First-principles data

SiO2 (space group P6222); PBE+D3 (remark: doubtful: it includes the strain energy of another functional's geometry); E_form: -2.83 eV atom⁻¹ [expt.: SiO2 (cristobalite): formation enthalpy -909.5 kJ/mol (298 K, marked uncertain)]
Sn3S4Se2 (space group Cm), 2D slab, 1L; PET-OMat-S+D3(BJ) (machine-learned potential); E_form: -0.40 eV atom⁻¹